DFT results

According to DFT-r2SCAN, monoclinic SnZrO4 (C2/c) has a rms displacement along one axis at 298 K (Zr) of 0.059 Å, a rms displacement along one axis at 298 K (Sn) of 0.056 Å and a rms displacement along one axis at 298 K (O) of 0.074 Å.